Simulation summary

PET-OMAD-S (machine-learned potential) predicts that WN in F-43m has a total energy with respect to the WC structure type of 355.6 meV/atom.
GGA-PBEsol gives rhombohedral Sb2RuFeO6 in R3, No. 146 a mass density of 6.765 g/cm3, a ⟨d_NN⟩ of 2.018 Å, a cell parameter a of 5.568 Å, a unit cell dimension c of 13.61 Å and a mean bond length between the Sb site and its 6 nearest neighbours of 2.313 Å.
PET-MAD-S 1.6+D3(BJ) (machine-learned potential) gives rhombohedral Ga5Al2P2As5 in R3m, No. 160 (+3% uniaxial strain along [1-100], other dimensions held) a total energy per atom referenced to zero strain of 7.815 meV/atom and a tension-positive uniaxial stress of 3.793 GPa.
RPBE predicts that monoclinic ordered Sn0.25Ge0.75O2 in C2/m, No. 12 (-1% uniaxial strain along [001]) has a conduction-band effective mass of 0.24 mₑ.